Computed values

formula  symmetry  method  remark  maximum local magnetic moment [Bohr magnetons]  saturation magnetization [T]  magnitude of the spin polarisation P at the Fermi energy [%]  energy gain of the FM state over the most stable alternative spin configuration [meV per magnetic atom]
Cr3TiO6  P1  r2SCAN+rVV10  the magnetic order is undecided  2.38  0.24  100  -66